DFT results

We ran strained cells' stresses (r²SCAN) on half-Heusler TaCoSn (temperature: 900, bands: hse06, carriers: holes, doping: 19) and found that its input longitudinal modulus for the AMSET calculation is 307 GPa.
We ran strained cells' stresses (r²SCAN+rVV10) on the gallium telluride Ga2Te5 in #14 and found that its input longitudinal modulus for the AMSET calculation is 39 GPa.
When ZrIBr in #58 (temperature: 900, bands: hse06, carriers: holes, doping: 19) is calculated with strained cells' stresses (r²SCAN), the input longitudinal modulus for the AMSET calculation is 40 GPa.
When the Ru-In-Ga-Al compound Ru2InGa4Al in #58 (temperature: 600, bands: hse06, carriers: holes, doping: 19) is calculated with strained cells' stresses (r²SCAN), the input longitudinal modulus for the AMSET calculation is 204 GPa.
We ran strained cells' stresses (r²SCAN+rVV10) on BiSb3Te6 in #12 and found that its input longitudinal modulus for the AMSET calculation is 55 GPa.
When SbSiTe3 in #148 (temperature: 600, bands: hse06, carriers: holes, doping: 19) is calculated with strained cells' stresses (r²SCAN+rVV10), the input longitudinal modulus for the AMSET calculation is 44 GPa.
We ran strained cells' stresses (r²SCAN) on the indium gallium aluminum nitride InGa12AlN14 in #146 and found that its input longitudinal modulus for the AMSET calculation is 335 GPa.
We ran strained cells' stresses (r²SCAN) on Li3PbSb3Te7 in #146 (temperature: 600, bands: hse06, carriers: electrons, doping: 19) and found that its input longitudinal modulus for the AMSET calculation is 44 GPa.